N in fcc Rh at the Σ = 11 symmetric tilt boundary, GB plane (113), rotation axis [1-10], area per solute atom of 0.84 nm²; r2SCAN meta-GGA (remark: this method missed its lab check); minimum segregation energy over all sites, relative to an interstitial site in bulk Rh (negative if bound): -0.52 eV